Relaxed structures from a DFT study of the aqueous equilibrium [Fe(C2H4NO2)(H2O)4]⁺ ⇌ [Fe(C2H4NO2)(OH)(H2O)3] + H⁺; ligand, in any protonation state: glycinate

They can include metastable forms and fragments. Learned potentials proposed many of the starting structures.

A dissolved species (2 C, 1 Fe, 9 H, 1 N and 5 O atoms, quintet), relaxed in B3LYP-D4 in a continuum of water:
18
pbc="F F F"
Fe -0.395 0.463 0.535
N -0.282 -0.567 -1.417
C 1.09 -0.431 -1.926
C 2.104 -0.252 -0.792
O 1.642 0.1 0.351
O 3.313 -0.42 -1.037
H -0.516 -1.553 -1.284
H -0.956 -0.205 -2.095
H 1.402 -1.278 -2.556
H 1.155 0.478 -2.544
O 0.071 0.954 2.66
O -1.498 2.009 0.225
O -1.388 -1.257 1.391
H 0.624 1.741 2.786
H -0.698 1.092 3.236
H -1.863 2.072 -0.669
H -2.035 -1.743 0.855
H -1.768 -1.202 2.282

A dissolved species (2 C, 1 Fe, 11 H, 1 N and 6 O atoms, quintet), relaxed in B3LYP-D4 in a continuum of water:
21
pbc="F F F"
Fe -0.663 -0.316 0.2
N 0.119 1.517 -0.79
C 1.515 1.28 -1.179
C 2.197 0.243 -0.28
O 1.437 -0.513 0.415
O 3.442 0.168 -0.297
H 0.064 2.289 -0.122
H -0.435 1.802 -1.6
H 1.538 0.865 -2.199
H 2.122 2.2 -1.189
O -0.48 -1.454 -1.759
O -2.609 -0.213 0.002
O -0.698 0.693 2.247
O -0.663 -2.347 1.262
H -0.24 0.184 2.935
H -0.771 -0.949 -2.535
H -3.06 0.201 0.751
H -0.021 -2.405 1.988
H -0.271 1.564 2.262
H -1.002 -2.272 -1.786
H -1.521 -2.537 1.674

A dissolved species (2 C, 1 Fe, 13 H, 1 N and 7 O atoms, quintet), relaxed in B3LYP-D4 in a continuum of water:
24
pbc="F F F"
Fe -0.362 -0.082 0.946
N -0.869 0.856 -1.036
C -0.377 0.484 -2.375
C 1.127 0.695 -2.6
O 1.498 0.934 -3.77
O 1.921 0.565 -1.608
H -1.886 0.747 -1.044
H -0.716 1.858 -0.895
H -0.565 -0.592 -2.53
H -0.914 1.025 -3.169
O -1.524 1.063 2.027
O 0.96 -1.48 -0.14
O 1.422 1.296 0.944
O -1.935 -1.653 0.702
O 0.418 -1.3 2.7
H -2.752 -1.348 0.275
H 1.182 -0.895 3.141
H 1.714 1.165 0.006
H 1.486 -0.873 -0.72
H -1.122 1.903 2.287
H 1.597 -1.92 0.443
H 2.173 1.022 1.493
H -2.226 -2.08 1.523
H -0.249 -1.389 3.4

A dissolved species (2 C, 1 Fe, 7 H, 1 N and 4 O atoms, quintet), relaxed in B3LYP-D4 in a continuum of water:
15
pbc="F F F"
Fe -1.007 -0.323 0.579
N 1.105 -0.272 0.112
C 1.238 -0.391 -1.352
C -0.035 0.039 -2.086
O -1.117 0.099 -1.387
O 0.016 0.268 -3.303
H 1.487 0.622 0.432
H 1.65 -0.999 0.582
H 2.091 0.182 -1.746
H 1.403 -1.448 -1.613
O -1.095 1.625 1.465
O -1.813 -1.595 1.722
H -1.953 1.952 1.781
H -0.461 1.824 2.173
H -1.509 -1.583 2.641

A dissolved species (2 C, 1 Fe, 11 H, 1 N and 6 O atoms, quintet), relaxed in B3LYP-D4 in a continuum of water:
21
pbc="F F F"
Fe -0.675 -0.308 0.185
N 0.122 1.529 -0.785
C 1.522 1.293 -1.162
C 2.192 0.24 -0.272
O 1.423 -0.523 0.406
O 3.437 0.16 -0.28
H 0.062 2.295 -0.111
H -0.423 1.821 -1.598
H 1.554 0.893 -2.188
H 2.131 2.21 -1.152
O -0.496 -1.444 -1.776
O -2.62 -0.199 -0.015
O -0.699 0.699 2.234
O -0.688 -2.342 1.242
H -0.377 0.122 2.945
H -0.844 -0.966 -2.545
H -3.069 0.242 0.719
H 0.045 -2.442 1.87
H -0.141 1.491 2.288
H -0.966 -2.293 -1.777
H -1.489 -2.477 1.774

A dissolved species with 12 outer waters (2 C, 1 Fe, 35 H, 1 N and 18 O atoms, quintet), relaxed in B3LYP-D4 in a continuum of water:
57
pbc="F F F"
Fe -1.352 0.058 -0.292
N -1.204 2.182 -0.917
C 0.179 2.461 -1.31
C 1.174 1.546 -0.604
O 0.719 0.516 -0.015
O 2.396 1.836 -0.648
H -1.452 2.757 -0.109
H -1.843 2.429 -1.68
H 0.298 2.272 -2.389
H 0.481 3.505 -1.131
O -0.876 -0.552 -2.411
O -3.27 -0.477 -0.626
O -1.734 0.709 1.806
O -0.722 -1.983 0.45
H -1.347 0.055 2.428
H -0.556 -1.469 -2.587
H -3.911 -0.108 -0.003
H -0.717 -1.97 1.434
H -1.264 1.563 1.974
H -1.708 -0.453 -2.919
H -1.457 -2.583 0.173
O -0.45 -1.357 3.109
H 0.488 -1.073 2.949
H -0.467 -1.816 3.962
O 3.2 1.502 3.578
H 2.767 0.729 3.133
H 2.791 1.55 4.456
O 3.584 -0.632 -1.017
H 4.242 -0.811 -0.328
H 3.236 0.268 -0.805
O 1.95 -0.498 2.24
H 1.608 -0.17 1.373
H 2.445 -1.331 2.052
O 0.22 -3.031 -2.901
H 0.836 -3.007 -2.128
H -0.368 -3.782 -2.727
O 1.728 -2.662 -0.633
H 2.284 -1.864 -0.804
H 0.899 -2.34 -0.205
O -3.041 -3.104 -0.457
H -3.005 -3.459 -1.358
H -3.237 -2.123 -0.565
O -2.993 2.696 -3.391
H -2.357 2.792 -4.115
H -3.221 1.735 -3.385
O 2.221 3.385 1.815
H 2.446 2.972 0.959
H 2.592 2.763 2.488
O -0.512 3.148 2.032
H 0.475 3.223 1.958
H -0.744 3.665 2.817
O -3.5 0.019 -3.157
H -3.559 -0.181 -2.164
H -4.186 -0.505 -3.595
O 3.092 -2.972 1.753
H 4.043 -2.995 1.571
H 2.66 -3.027 0.867

A dissolved species with 12 outer waters (2 C, 1 Fe, 33 H, 1 N and 17 O atoms, quintet), relaxed in B3LYP-D4 in a continuum of water:
54
pbc="F F F"
Fe -0.992 1.703 -0.311
N -0.752 1.25 -2.469
C 0.675 1.301 -2.807
C 1.56 1.126 -1.576
O 1.025 1.317 -0.434
O 2.768 0.834 -1.73
H -1.12 0.312 -2.634
H -1.276 1.889 -3.076
H 0.966 0.556 -3.564
H 0.916 2.294 -3.219
O -0.62 1.845 1.92
O -2.117 3.316 -0.332
O -1.911 -0.188 0.032
H -1.014 2.705 2.204
H -1.135 1.137 2.37
H -3.003 3.193 -0.703
H -1.366 -0.904 -0.406
H -1.953 -0.422 0.986
O 1.731 -2.191 0.744
H 2.419 -1.484 0.695
H 1.327 -2.074 1.634
O -0.299 -1.961 -1.128
H -0.683 -2.868 -1.185
H 0.446 -2.034 -0.485
O -0.853 4.895 -2.046
H -1.347 4.354 -1.359
H -1.151 5.808 -1.921
O -1.84 4.295 2.107
H -2.681 4.302 2.587
H -2.068 4.01 1.172
O 1.886 0.865 2.791
H 2.465 0.636 2.031
H 1.101 1.315 2.409
O -1.757 3.555 -4.258
H -2.72 3.662 -4.285
H -1.462 4.115 -3.497
O 3.524 -0.091 0.693
H 4.478 -0.247 0.754
H 3.358 0.308 -0.204
O 2.668 -4.683 0.231
H 2.361 -3.769 0.467
H 3.18 -4.985 0.996
O -1.789 -0.497 2.765
H -2.467 -0.694 3.427
H -0.965 -0.969 3.047
O -1.406 -4.487 -1.296
H -0.751 -5.131 -0.923
H -2.174 -4.543 -0.707
O 0.49 -6.217 -0.343
H 0.212 -6.662 0.472
H 1.287 -5.685 -0.087
O 0.682 -1.51 3.225
H 0.967 -1.953 4.039
H 1.178 -0.645 3.189
